Simulation summary

According to HSE06 hybrid DFT, NiSnO3 (space group R-3) has a theoretical band gap of 3.51 eV.

According to G0W0 with spin-orbit coupling, MgCaSe2 (space group #227) has a theoretical band gap of 4.16 eV.

Measurements on BN (hexagonal, P63/mmc) find a band gap of 5.8 eV (direct). According to GW (G0W0 from r2SCAN), w-BN (space group #186) has a theoretical band gap of 7.37 eV.

At the QSGW level, GaIn3N4 (space group #31) shows a theoretical band gap of 1.76 eV.

According to HSE06 hybrid DFT, SnGeO2F4 (space group #12) has a theoretical band gap of 4.70 eV.

At the HSE06 hybrid DFT level, Al2Ga4In2SbAs7 (space group #6) shows a theoretical band gap of 1.19 eV.

According to HSE06 hybrid DFT, AgLiKSbSe2S2 (space group #5) has a theoretical band gap of 2.03 eV.

At the HSE06 hybrid DFT level, LiCr2N3 (space group P-3m1) shows a theoretical band gap of 0.00 eV.

At the HSE06 hybrid DFT level, MoTe (space group #176) shows a theoretical band gap of 0.12 eV.

According to HSE06 hybrid DFT, KGe3P3 (space group #12) has a theoretical band gap of 1.66 eV.

At the PBE0 level, ReDyK2O6 (space group #225) (remark: 4f levels left out) shows a theoretical band gap of 3.63 eV.

According to HSE06 hybrid DFT, Sn9Ga6Ba2Sb2 (space group #216) has a theoretical band gap of 0.92 eV.